Calculated properties

α-cristobalite SiO2(101) surface with 4.9 single silanol groups per nm², band of the Si-O stretch of OH bonded to Si (mixed with the bend of OH bonded to Ge; motion of the slab's own bonds; 4 modes per cell) at the reacting site before the step Ge-O-H* + Hf(NMe2)4 → Ge-O-Hf(NMe2)3* + HNMe2 (earlier: GeCl4 binds at O-H and loses Cl as HCl, then H2O replaces the grafted group's Cl with OH, releasing HCl (three times)), computational cell 1.6 nm² in area by rev-vdW-DF2 → mean length of the stretching bonds 1.641 Å
(110)-oriented silicon with hydrogen surface termination outside the reaction site, band of the Ge-Si stretch of SiH3 bonded to Ge (one mode per cell) at the reacting site before the step SiH3* → SiH* + H2(g) (at two bonded surface atoms (Ge-SiH3 and Ge-H)), computational cell 1.3 nm² in area by rev-vdW-DF2 → mean length of the stretching bonds 2.406 Å